Simulation summary

Within r2SCAN, Zn3MoO5 in P63/mmc is found to have a ρ_calc of 5.30 g/cm^3, a decomposition energy (negative if stable) of 274 meV atom⁻¹, a crystal binding energy relative to isolated atoms of 4.23 eV per atom and an electronic DOS g(EF) of 0.06 per eV per atom.
Within r2SCAN+rVV10, Y₂RuO₇ in P2₁ is found to have a ρ_calc of 4.63 g/cm^3, a decomposition energy (negative if stable) of 63 meV atom⁻¹ and a crystal binding energy relative to isolated atoms of 5.89 eV per atom.